{"formula": "reaction SiH3N(CH3)2* → N(CH3)2* + SiH3* on Si-terminated TaSi2(10-12) precovered with 3.9 N(CH3)2 per nm²", "case": "in-plane cell area 1.53 nm²", "xc": "rev-vdW-DF2", "remark": "this method missed its lab check on clean surfaces' barriers; the barrier may be far too high, as the path may not begin at the reactant's lowest pose; the layer rearranges into a higher form than its reference, and a lower one may exist; a lower path, on which other bonds change too, may exist", "transition-state energy referenced to the vapor-phase reactant [eV]": 0.77}
{"formula": "bond-breaking step IrCl(CO)3* → Ir(CO)3* + Cl* on zinc-precovered iridium (111), 15.5 Zn nm⁻²", "case": "in-plane cell area 1.03 nm²", "xc": "rev-vdW-DF2", "remark": "this method missed its lab check on clean surfaces' barriers; DFT didn't follow the whole path", "transition-state energy referenced to the vapor-phase reactant [eV]": -1.21}
{"formula": "reaction Ru(tmm)(CO)3* → Ru(CH2C(CH)CH2)(CO)3* + H* on Al-terminated RuAl(100) precovered with 14.9 Al per nm²", "case": "1.61 nm² cell, tmm: trimethylenemethane", "xc": "RPBE//rev-vdW-DF2", "remark": "the surface itself rearranges; the layer is metastable; a lower path, on which other bonds change too, may exist", "transition-state energy referenced to the vapor-phase reactant [eV]": 1.21}
{"formula": "reaction MoH2(EtCp)2* → MoH(EtCp)2* + H* on Mo(110) precovered with 1.7 (EtCp) per nm²", "case": "in-plane cell area 1.75 nm²", "xc": "r²SCAN+rVV10//rev-vdW-DF2", "remark": "the same calculation in rev-vdW-DF2 missed its lab check on clean surfaces' barriers", "transition-state energy referenced to the vapor-phase reactant [eV]": -4.21, "ΔEa,app (covered − clean), with gas-phase reference states [eV]": 0.84}
{"formula": "reaction Ni(iPr-amd)2* → Ni(CH3CH(CH2)NC(CH3)NCH(CH3)CH3)(iPr-amd)* + H* on Al/Ni-terminated NiAl(110) precovered with 8.5 H per nm²", "case": "1.64 nm² cell, iPr-amd: N,N'-diisopropylacetamidinate", "xc": "rev-vdW-DF2", "remark": "this method missed its lab check on clean surfaces' barriers; the barrier may be too low, as DFT didn't follow the whole path; any barrier to entering the layer is left out", "transition-state energy referenced to the vapor-phase reactant [eV]": -0.38}
{"formula": "reaction Rh(MeCp)(chd)* → Rh(MeCp)* + chd* on Rh(111) precovered with 10.2 H per nm²", "case": "1.57 nm² cell, chd: 1,3-cyclohexadiene", "xc": "optB88-vdW//rev-vdW-DF2", "remark": "the same calculation in rev-vdW-DF2 missed its lab check on clean surfaces' barriers; any barrier to entering the layer is left out; the saddle is mainly another motion than the bond's breaking", "transition-state energy referenced to the vapor-phase reactant [eV]": 0.05}
{"formula": "reaction HI* → H* + I* on Ru(0001) precovered with 1.9 chd per nm²", "case": "1.59 nm² cell, chd: 1,3-cyclohexadiene", "xc": "optB88-vdW//rev-vdW-DF2", "remark": "the same calculation in rev-vdW-DF2 missed its lab check on clean surfaces' barriers; any barrier to entering the layer is left out; the saddle is mainly another motion than the bond's breaking; the top lies below the separated reactants or products", "transition-state energy referenced to the vapor-phase reactant [eV]": -0.77}
{"formula": "decomposition of CO2* to CO* + O* on Ni/Si-terminated NiSi(111) preloaded with 8.6 CO/nm²", "case": "in-plane cell area 1.16 nm²", "xc": "r²SCAN+rVV10//rev-vdW-DF2", "remark": "the same calculation in rev-vdW-DF2 missed its lab check on clean surfaces' barriers; any barrier to entering the layer is left out", "transition-state energy referenced to the vapor-phase reactant [eV]": -0.01}
{"formula": "reaction Al(N(CH3)2)3* → Al(N(CH3)2)2* + N(CH3)2* on Al-terminated θ-CuAl2(001) precovered with 21.9 Cu per nm²", "case": "in-plane cell area 1.83 nm²", "xc": "r²SCAN+rVV10//rev-vdW-DF2", "remark": "the same calculation in rev-vdW-DF2 missed its lab check on clean surfaces' barriers; the layer has a lower arrangement that the search missed; the surface itself rearranges; the layer rearranges into a lower form than its reference; the layer is metastable", "transition-state energy referenced to the vapor-phase reactant [eV]": -2.89, "ΔEa,app (covered − clean), with gas-phase reference states [eV]": -1.06}
{"formula": "SiH3N(CH3)2(ads) → N(CH3)2(ads) + SiH3(ads) on NbSi2(10-12) (Si termination, Si precoverage 13.7 nm⁻²)", "case": "in-plane cell area 1.53 nm²", "xc": "optB88-vdW//rev-vdW-DF2", "remark": "the same calculation in rev-vdW-DF2 missed its lab check on clean surfaces' barriers; the layer has a lower arrangement that the search missed; the surface itself rearranges", "transition-state energy referenced to the vapor-phase reactant [eV]": -0.47}
{"formula": "the reaction SiH3N(CH3)2* → SiH2N(CH3)2* + H* on Si-terminated tetragonal MoSi2(112) precovered with 6.5 Br per nm²", "case": "1.24 nm² cell", "xc": "r²SCAN+rVV10//rev-vdW-DF2", "remark": "the same calculation in rev-vdW-DF2 missed its lab check on clean surfaces' barriers; the layer has a lower arrangement that the search missed; the surface itself rearranges", "transition-state energy referenced to the vapor-phase reactant [eV]": 0.53, "ΔEa,app (covered − clean), with gas-phase reference states [eV]": 1.44}
{"formula": "the reaction W((CH3)3CN)2(N(CH3)2)2* → W(CH3C(CH2)(CH3)N)((CH3)3CN)(N(CH3)2)2* + H* on Si-terminated tetragonal WSi2(112)", "xc": "optB88-vdW//rev-vdW-DF2", "remark": "the same calculation in rev-vdW-DF2 missed its lab check", "transition-state energy referenced to the vapor-phase reactant [eV]": -1.42}